Computed values

At the DFT (r2SCAN) level, amorphous Mn47P24Sc15Co14 (remark: a learned potential made the glass) shows a S_vib at room temperature of 3.51 k_B per atom and a zero-point energy (ZPE) of 38.5 meV/atom.